Computed values

We ran revTPSS on K4ZnAsP (R3m) and found that its computed energy band gap is 1.04 eV. We ran BLYP+D3 on the (100) surface of HgZnSe2 (Pna21, orthorhombic) (7.2 Å film) and found that its E_vac − E_VBM is 5.37 eV. We ran HSE06 hybrid DFT on the point defect V_Ir⁰ in Ru4IrNiAl4 (P4mm, tetragonal) (40-atom cell, from the pure elements) (remark: doubtful: it includes the strain energy of another functional's geometry) and found that its E_form is 1.71 eV. When a sheet of WMo2S4Te2 (Cm) (2 layers) is calculated with r2SCAN+rVV10, the CBM depth below vacuum is 3.88 eV. We ran DFT (PBEsol) on the point defect Hf_Ta (site 2 of 3) in Ti3Ta3V2C4 (P3m1, trigonal) (1 in 12) (remark: doubtful) and found that its cell spin magnetic moment is 10.05 Bohr magnetons. We ran HSE06 hybrid DFT on Bi substituting for Pb (site 3 of 3) in Pb5CdS6 (C2/m) (1 in 15) and found that its substitution energy is 1.27 eV. We ran r2SCAN meta-GGA on the point defect O_i⁰ in ZrTi3Au4 (P4mm, tetragonal) (32-atom cell) and found that its DOS near EF (about ±0.4 eV) is 0.523 states/eV per atom. When the (11-20) surface of CaSnTeO6 (P312, trigonal) (5.3 Å film) is calculated with MACE-MPA-0+D3(BJ) (machine-learned potential), the E_surf is 1.43 J m⁻². We ran DFT (PBEsol) on the (001) surface of V2MoO6 (P42/mnm, tetragonal) (8.2 Å film) and found that its E_surf is 1.27 J m⁻². When the (110) surface of Nb3Cr (Fm-3m) (6.7 Å film) is calculated with SOGGA, the work function Φ is 4.63 eV. We ran r2SCAN meta-GGA on AcLaTl2Se4 (P2/m, monoclinic) and found that its Debye temperature ΘD from the average sound velocity is 174.8 K. When the point defect Sb_Si⁰ in Ni9Si2Sb (P4/mmm, tetragonal) (48-atom cell) is calculated with r2SCAN+rVV10 (remark: doubtful: the average over energy may be far from the value at the Fermi level itself, and can even change the other way), the DOS near EF (about ±0.4 eV) is 0.578 states/eV per atom.